crystal  space group  system  method  remark  result
a-Al₂O₃ slab with 7.2 surface OH per nm²  -  reaction O-H* + Ru(EtCp)2 → O-Ru(EtCp)* + EtCpH (Ru(EtCp)2 = bis(ethylcyclopentadienyl)ruthenium) at a full inhibitor layer of acetylacetone (enol) (bound by Hacac + OH* → C5H7O2* + H2O; 3.6 per nm²), 1.11 nm² cell, gas at 10 Pa  transition-state theory on optB88-vdW//r2SCAN+rVV10  not checked against measurements; crowded by its periodic images; from a constrained structure, not a true saddle; one patch of a glass that a learned potential made; the final products' energy is unknown; the slab has a lower form; with estimated vibrations  log10(r_net / s⁻¹) per site at 150 °C, competing reactions neglected -45.3; log10(r_net / s⁻¹) per site at 250 °C, competing reactions neglected -37.1; log10(r_net / s⁻¹) per site at 350 °C, competing reactions neglected -31.5
isolated system of one neutral sulfur atom and one neutral chromium atom  -  lowest electronic state found, relative to the separate atoms  scalar-relativistic Hartree-Fock  not checked against measurements  pair potential V(r) at r = 1.1 Å 44.95 eV; pair potential V(r) at r = 1.2 Å 30.27 eV; pair potential V(r) at r = 1.3 Å 20.61 eV; pair potential V(r) at r = 1.4 Å 13.69 eV; pair potential V(r) at r = 1.5 Å 8.596 eV; pair potential V(r) at r = 1.6 Å 5.044 eV
β-Si₃N₄(0001) facet functionalized with F at 6.0/nm² and NH at 6.0/nm²  -  ligand transfer F* + BCl3 → Cl* + BFCl2, which hands Cl to a top Si atom (originally bonded to 3 N and 1 F), 1.50 nm² cell  r2SCAN+rVV10  this method missed its lab check on barriers  activation energy from the adsorbed state 1.57 eV; energy of the transition state relative to the isolated reactants 1.19 eV; reverse barrier height referenced to the adsorbed products 1.43 eV; overall energy barrier, desorption included (largest energy rise from any state to any later state) 1.57 eV
gas-phase dissociative ionization e⁻ + AlMe2(SH) → AlMe(SH) + CH3⁺ + 2 e⁻  -  -  B2GP-PLYP-D3(BJ)//ωB97X-D3(BJ)  not checked against measurements  thermodynamic threshold energy at 0 K 13.21 eV
proton bound to O at the head-to-tail 90° domain wall on (101) in tetragonal PbTiO3  -  charge +1, defect at (0.5, 0, 0.5) of the non-polar parent's cell, one defect per 89 Å² of wall  r2SCAN+rVV10  -  min. H bond length (most stable DW site) 0.97 Å; AIM charge of H (Bader partitioning) at its optimal site at the domain wall 0.56 e; shortest H bond length in the preferred domain 0.97 Å; Bader partial charge of the hydrogen atom in its preferred domain 0.54 e
isolated system of one neutral lanthanum atom and one neutral osmium atom  -  lowest electronic state found, head-on collision, by centre-of-mass energy  scalar-relativistic Hartree-Fock  not checked against measurements; lacks spin-orbit coupling, which matters here  minimum interatomic separation R_min in a collision at 3 eV 1.889 Å; minimum interatomic separation R_min in a collision at 10 eV 1.694 Å; minimum interatomic separation R_min in a collision at 30 eV 1.493 Å; minimum interatomic separation R_min in a collision at 100 eV 1.249 Å; minimum interatomic separation R_min in a collision at 300 eV 1.019 Å
otherwise Cl-covered Ge(001)-2×1  -  reaction BH3(g) → BH2* + H* (dissociative adsorption) at the two atoms of one dimer (bare Ge and bare Ge), 2.56 nm² cell  HSE06-D3(BJ)//r2SCAN+rVV10 with a ωB97M-V cluster correction  not checked against measurements  E_ads of the unreacted molecule (negative = bound) -1.28 eV
gas-phase ion-pair process e⁻ + Co(SiCl₃)(CO)₄ → Co(CO)₄⁺ + SiCl₃⁻ + e⁻  -  -  ωB97M-V//ωB97X-D3(BJ)  not checked against measurements; far from the other functionals; the double hybrid and the other functionals disagree; a ground state's spin is unsure  thermodynamic threshold energy at 0 K 6.54 eV
wurtzite Al0.67Sc0.33N with Y on 16.7% of the cation sites  -  stress-free, one quasi-random Al24Sc16Y8N48 cell  r2SCAN+rVV10  not checked against measurements  cell length a 3.404 Å; cell parameter c 5.006 Å
4H-SiC  -  Mn-for-Si substitution, 4H polytype, charge -2, spin 5/2, on the hexagonal site of Si, about C3v symmetry, nucleus: Si with 4 C at 1.82 to 1.90 Å, 3.08 Å from the atom with the most spin, mean of 9 alike  r2SCAN on HSE06 geometries  the isotropic part lacks core polarization  ²⁹Si isotropic hf coupling (A_xx + A_yy + A_zz)/3 -6.39 MHz; b(²⁹Si) (A∥ = a + 2b) -0.43 MHz
Pt₂Al₃  P-3m1  vacancy on the Al sublattice, the 1a Al site  RPBE + defect scattering theory  not checked against measurements; spin-orbit coupling would change it  direction-averaged residual resistivity per atomic percent in the dilute limit 15.9 μΩ cm per at.%
interstitial O₂ in a-InGaZnO with In:Ga:Zn = 1:3:6  -  mean over sites beside voids  DFT-HSE06  a learned potential made the glass; not checked against measurements, and a related check on crystals missed  effective correlation energy U_eff 0.05 eV
supported Al_5 cluster on bare TiN(100)  -  lowest form found, unreacted with the surface  DFT-PBEsol  the same calculation in r2SCAN+rVV10 missed its lab check; a larger cell may hold a lower, longer shape  binding energy per atom relative to isolated adatoms (positive = bound) 0.63 eV; detachment energy of one atom to an isolated adatom 0.55 eV; formation energy per atom with respect to bulk metal 0.37 eV; E_b = (E_slab + n E_atom − E_cluster/slab)/n 3.44 eV; fragmentation energy into adsorbed clusters of 3 and 2 atoms 0.86 eV
InGaZnO₄ (amorphous)  -  O atom (bonded to 1 In, 1 Ga and 1 Zn; 2.79 Å from the defect) at interstitial H (charge -1; as a hydroxyl; nearest metals Ga at 2.5 Å, Ga at 2.5 Å, Zn at 2.6 Å, Zn at 3.0 Å and In at 3.3 Å)  DFT-r2SCAN  not checked against measurements; a learned potential made the glass; it may ionize in a larger cell; metals trap two of the electrons, and in HSE06 such forms are almost never as stable as charge +1; includes a lasting rearrangement of the glass; without the cell's charged background, about 0.2 eV higher per unit of positive charge; with the core hole its sign may differ  ΔE_B(O 1s, initial state) with respect to the pristine-film O average -0.57 eV; initial-state O 1s core-level binding energy shift relative to the same atom in the defect-free structure -0.08 eV
rock-salt MgO supercell with 1 of its 16 Mg atoms replaced by Be  -  (001) film at -1% biaxial strain, space group Cm  HSE06 on r2SCAN+rVV10 geometries  not checked against measurements  calculated E_gap 6.65 eV
one Fe atom on a free-standing octahedral (1T) PtSe₂ monolayer missing one Se atom from its upper face  -  at the transition state for passing through  r2SCAN+rVV10  an electronic state is unsure  ΔE_def(sheet) 2.78 eV
doubly H-occupied O vacancy in amorphous indium zinc oxide (In/Zn = 1/3)  -  Fermi level at the conduction band minimum, against ½O2 and ½H2  HSE06 (relaxed in HSE06)  a learned potential made the glass; not checked against measurements  standard deviation of the defect formation energy across sites (q = +2) 0.39 eV; standard deviation of the defect formation energy across sites (q = 0) 0.28 eV
Si₂N₂O  Cmc2₁  vacancy on the Si sublattice, charge -1, spin 1/2, about C1 symmetry, nucleus: Si with 2 O at 1.66 to 1.81 Å and 3 N at 1.81 to 2.01 Å, part of the defect, 3.55 Å from the atom with the most spin  DD-PBE0 on HSE06 geometries  this charge is never the stable one  net spin within the atom's Voronoi cell 0.000 electrons
Gd/Ta-codoped Hf₀.₅Zr₀.₅O₂ in the antipolar Pbca phase, 6.25 cation% Gd and 6.25 cation% Ta  -  stress-free, one quasi-random Hf14Zr14Gd2Ta2O64 cell  DFT-r2SCAN  not checked against measurements  energy difference from the polar Pca2_1 phase, E − E(Pca2_1) -13.0 meV per formula unit
Si(110) slab with H atoms on the remaining surface sites  -  band of the twist of SiH2 bonded to C and Si (mixed with the rock of CH3 bonded to Si; bend of SiH bonded to three Si; one mode per cell) at the reacting site after the step SiH3CH3(g) → SiH2CH3* + H* (at two bonded surface atoms (bare Si and bare Si)), 1.3 nm² cell  DFT-PBEsol  not checked against measurements; the product may have lower forms  I_IR per cell (E ⊥ surface) 0.0 km/mol
bare tungsten(110)  -  reaction CH3S* → CH3* + S* at a full inhibitor layer of methanethiol (bound by MeSH → CH3S* + ½ H2; 8.1 per nm²), 1.48 nm² cell  rev-vdW-DF2//r2SCAN+rVV10  r2SCAN+rVV10 missed its lab check on layers' densities and losses; other bonds change too; the products may lie far above their lowest places  reaction energy excluding product desorption 0.19 eV
GaN  P6₃mc  ordered Al-for-Ga substitution (1 per 8 Ga sites), wurtzite structure, neutral Ga7AlN8 cell of symmetry P3m1, in shear on (10-10) along [-12-10], other stresses relaxed  DFT-PBEsol  not checked against measurements; earlier instabilities weren't tested  ideal shear strength (first maximum of the true stress) 19.0 GPa; engineering shear strain γ_m corresponding to the stress maximum 26.7 %; relative change in theoretical shear strength compared with the undoped material -0.8 %
Ti₂N  P4₂/mnm  interstitial Ag  optB86b-vdW on r2SCAN geometries  not checked against measurements  E_sol(Ag) vs. bulk Ag 5.16 eV
an N dangling bond (backed by three Ga) near the interface of Al2O3 on GaN(0001)  -  1.0 Å into the GaN from interface 2, the N face, (000-1), of GaN against Al2O3, total charge +1, reaction: among the atoms of N-H + H on an anion, a step that breaks N-H, O-H, Al-O, Al-O and Al-O and forms N-H, O-Al and O-H  HISS  one path at one site in one model; the reactants have a lower arrangement; not checked against measurements  reaction energy (negative = exothermic) -0.79 eV